Q: What does HSE06 give for Cs6TaNbPo8 in P-43m (remark: doubtful: it includes the strain energy of another functional's geometry)?
A: The energy of mixing from Cs3TaPo4 and Cs3NbPo4 in the I-43m structure is -0.009 meV/atom.